formula & space group & case & functional & result \\
\hline
tungsten digermanide (WGe$_{2}$) & Pnma, no. 62 & (100)-oriented surface, Ge termination above Ge and 2 W & r²SCAN & outer atoms move out from slab middle (Ge) -0.12 Å \\
Na$_{2}$S$_{2}$O$_{6}$·2H$_{2}$O(011) surface & Pnma, no. 62 & H termination above O & r²SCAN & outer atoms move out from slab middle (H) -0.08 Å \\
iron(II) pyroborate (Fe$_{2}$B$_{2}$O$_{5}$) & P$\bar{1}$, no. 2 & (10$\bar{1}$)-oriented surface, O termination above Fe, B and 2 O & r²SCAN+U & outer atoms move out from slab middle (O) 0.13 Å \\
lithium hexatitanate (Li$_{2}$Ti$_{6}$O$_{13}$) & C2/m, no. 12 & (010)-oriented surface, Li$_{2}$Ti$_{6}$O$_{13}$ termination above Li$_{2}$Ti$_{6}$O$_{13}$ & r²SCAN & outer atoms move out from slab middle (Li) 0.47 Å; outer atoms move out from slab middle (Ti) -0.09 Å \\
LaNi2Si2 & I4/mmm & (103) surface, ending in Ni over Si & r²SCAN & outer atoms move out from slab middle (Ni) -0.41 Å \\
BaLa2ZnO5 & I4/mcm & (112) surface, ending in half a plane of Zn2O2 over O & r²SCAN & outer atoms move out from slab middle (O) -0.36 Å; outer atoms move out from slab middle (Zn) -0.31 Å \\
La$_{5}$Si$_{3}$O(101) surface & I4/mcm, no. 140 & a half-occupied layer of La termination above La and Si & r²SCAN & outer atoms move out from slab middle (La) -0.28 Å \\
Ba3W2O9 & R-3c & (10-11) surface, ending in O (out of BaO2) over BaO (out of BaO2) and O & r²SCAN & outer atoms move out from slab middle (O) -0.04 Å \\